With r2SCAN shifted to the HSE06 gap, we obtain for SrBiO$_{2}$(NO$_{3}$) (Cm) a n (λ = 589 nm, E at 12° to c) of 1.91, a refractive index n$_{b}$ at 589 nm of 1.94 and an index of refraction at 11° to the a-axis for a wavelength of 589 nm of 1.95.
Calculations on Rh$_{5}$PtGa$_{6}$ (Immm) with r²SCAN yield a 4p-projected electron count per Ga site in the occupied bands of 2.1 and a band center ε_4p − E$_{F}$ of occupied Ga states of -4.91 eV.